First-principles data

According to WC, W on a lattice site (site 2 of 2) in 4H-Ge (P6₃/mmc, #194) (1 in 32) has a net magnetic moment of the simulation cell (spin only) of 1.941 μB and a highest spin magnetic moment among all atomic sites of 1.112 μB. At the r²SCAN level, a Te atom occupying an I lattice site (3-fold site) in monoclinic ordered Cs₀.₄Li₀.₆I (C2/m, #12) (6.67% Te) shows a net magnetic moment of the simulation cell (spin only) of 1 μB and a highest spin magnetic moment among all atomic sites of 0.508 μB. According to BEEF-vdW, a H atom occupying an O lattice site in scheelite-type YVO₄ (6.25% H) has a net magnetic moment of the simulation cell (spin only) of 0.999 μB and a highest spin magnetic moment among all atomic sites of 0.880 μB. At the GGA-PBEsol level, Se substituting for Cu in Cu2CdSiS4 (Pmn21) (1 in 8) shows a net magnetic moment of the simulation cell (spin only) of 0.926 μB and a highest spin magnetic moment among all atomic sites of 0.201 μB. At the BEEF-vdW level, a Sb atom occupying a S lattice site (site 4 of 6) in trigonal HfSnS₃Se (P3m1, #156) (1 in 18) (remark: doubtful: the moment doesn't fit the electron count, so bands are partly filled on this k-mesh) shows a net magnetic moment of the simulation cell (spin only) of 0.751 μB and a highest spin magnetic moment among all atomic sites of 0.122 μB. At the r²SCAN level, a S atom occupying a N lattice site in trigonal OsCd₂C₆N₆ (P3̄1m, #162) (1 in 18) shows a net magnetic moment of the simulation cell (spin only) of 1 μB and a highest spin magnetic moment among all atomic sites of 0.332 μB. At the TM level, a neutral Sb vacancy in Al8P3As4Sb (Pm) (64-atom cell) shows a net magnetic moment of the simulation cell (spin only) of 1 μB and a highest spin magnetic moment among all atomic sites of 0.060 μB. According to r²SCAN+rVV10, a neutral Bi vacancy in cubic K3Bi (Fm-3m) (32-atom cell) has a net magnetic moment of the simulation cell (spin only) of 1 μB and a highest spin magnetic moment among all atomic sites of 0.031 μB.